{"compound": "NiZrGeAs", "space_group": "P4/nmm", "system": "shear strain of +0.75% between the [110] and [001] directions", "method": "GGA-PBEsol", "mean nearest-neighbour (NN) spacing [Å]": 2.533, "minimum first-shell distance around Ge [Å]": 2.625, "longest Ge–X distance (X = first-shell neighbor) [Å]": 2.875}
{"compound": "Ni3Se2", "space_group": "Cmcm", "system": "in the Ni3S2 lattice", "method": "r²SCAN", "mean nearest-neighbour (NN) spacing [Å]": 2.302, "d_avg (Se site to first-shell neighbours) [Å]": 2.356}
{"compound": "NiAg3", "space_group": "I4/mmm", "method": "r²SCAN", "remark": "doubtful", "mean nearest-neighbour (NN) spacing [Å]": 2.791, "mean distance between the silver site and the 12 closest atoms [Å]": 2.800}
{"compound": "ZrO2", "space_group": "Pnma", "system": "in the TiO2 lattice", "method": "GGA-PBEsol", "mean nearest-neighbour (NN) spacing [Å]": 1.970, "mean distance between the zirconium site and the 5 closest atoms [Å]": 2.022}
{"compound": "CH4N2Se", "space_group": "Pmc21", "system": "+5.4% shear strain between [100] and [001]", "method": "HSE06+D3", "mean nearest-neighbour (NN) spacing [Å]": 1.160, "minimum first-shell distance around H [Å]": 1.011, "longest H–X distance (X = first-shell neighbor) [Å]": 1.018}
{"compound": "ordered Sc0.5Ga0.5YN2", "space_group": "Cmmm", "system": "in the ScIn2GaN4 lattice", "method": "HSE06", "mean nearest-neighbour (NN) spacing [Å]": 2.211, "mean distance between the yttrium site and the 6 closest atoms [Å]": 2.258}
{"compound": "Mo2AlN", "space_group": "P63/mmc", "system": "in the Mo2CrN lattice", "method": "GGA-PBEsol", "mean nearest-neighbour (NN) spacing [Å]": 2.255, "mean distance between the aluminum site and the 12 closest atoms [Å]": 2.776}
{"compound": "BaAu2HfSe4", "space_group": "I222", "system": "in the BaAg2HfSe4 lattice", "method": "GGA-PBEsol", "mean nearest-neighbour (NN) spacing [Å]": 2.599, "mean distance between the gold site and the 5 closest atoms [Å]": 2.739}
{"compound": "MnRh2WO8", "space_group": "Cmmm", "system": "(100) in-plane biaxial strain of -3.6%, no out-of-plane cell relaxation", "method": "r²SCAN", "mean nearest-neighbour (NN) spacing [Å]": 1.894, "minimum first-shell distance around W [Å]": 1.897, "longest W–X distance (X = first-shell neighbor) [Å]": 1.909}
{"compound": "PdSe2", "space_group": "Pa-3", "system": "uniaxial [010] strain of +2%, laterally clamped", "method": "GGA-PBEsol", "mean nearest-neighbour (NN) spacing [Å]": 2.488, "minimum first-shell distance around Pd [Å]": 2.579, "longest Pd–X distance (X = first-shell neighbor) [Å]": 2.618}
{"compound": "Cs2SnCl5Br", "space_group": "I4mm", "system": "on the lattice of Cs2GeCl5Br", "method": "r²SCAN", "mean nearest-neighbour (NN) spacing [Å]": 2.741, "mean distance between the tin site and the 6 closest atoms [Å]": 2.480}
{"compound": "TiCuAl2", "space_group": "P4/mmm", "system": "on the lattice of TiPtAl2", "method": "r²SCAN", "mean nearest-neighbour (NN) spacing [Å]": 2.673, "mean distance between the copper site and the 12 closest atoms [Å]": 2.709}